## Mg3Y4Bi (R-3m)
PET-OMAD-S (machine-learned potential) results
ΔEf: -0.30 eV atom⁻¹

## ScGe3 (P63/mmc)
DFT (LDA) results
remark: doubtful: it includes the strain energy of another functional's geometry
ΔEf: -0.36 eV atom⁻¹

## V4W5 (C2/m)
DFT-PBEsol results
ΔEf: -0.09 eV atom⁻¹

## Al3InO6 (C2/m)
r2SCAN+D3(BJ) results
remark: doubtful: it includes the strain energy of another functional's geometry
ΔEf: -2.80 eV atom⁻¹

## MoWTl2O8 (Immm)
LAK results
remark: doubtful: it includes the strain energy of another functional's geometry
ΔEf: -1.58 eV atom⁻¹

## SrCa5Mg4 (P4/mmm)
DFT-r2SCAN results
ΔEf: -0.06 eV atom⁻¹

## HfSeTe (Pm), two-dimensional crystal, 1-layer slab
MS-B86bl results
remark: doubtful: it includes the strain energy of another functional's geometry
ΔEf: -1.08 eV atom⁻¹

## Mg4Au5Cu (P4/mmm)
DFT-r2SCAN results
ΔEf: -0.50 eV atom⁻¹

## YScN2 (R-3m)
DFT-r2SCAN results
ΔEf: -2.03 eV atom⁻¹

## CoPTe (Pca21)
DFT-PBEsol results
ΔEf: -0.37 eV atom⁻¹

## K4InBrCl4 (Cm)
r2SCAN+D3(BJ) results
remark: doubtful: it includes the strain energy of another functional's geometry
ΔEf: -1.98 eV atom⁻¹

## K2PdCdHgCl8 (Cm)
DFT-r2SCAN results
ΔEf: -1.33 eV atom⁻¹

## UB2O6 (C2/c), two-dimensional crystal, 1-layer slab
rVV10 results
ΔEf: -2.76 eV atom⁻¹

## Hf3Cd2HgGa6 (C2/m)
DFT-r2SCAN results
ΔEf: -0.26 eV atom⁻¹

## Al6P5As (C2)
SCAN+rVV10 results
remark: doubtful: it includes the strain energy of another functional's geometry
ΔEf: -0.71 eV atom⁻¹

## Ba4SeTe3 (Cmmm)
PET-OMAD-S (machine-learned potential) results
ΔEf: -1.81 eV atom⁻¹